Compound & Space group & System & Theory & Surface energy [J/m2] \\
\hline
Co2Cu & I4/mmm & (100) surface, 6.4 Å film & SevenNet-l3i5 (machine-learned potential) & 2.5 \\